First-principles data

The (10-14) surface of AgMn3Cr8S16 [R3m] (ending in Mn (out of AgMn) over 4 S and 4 Cr) was studied in DFT (r2SCAN), where its vacuum work function equals 5.43 eV.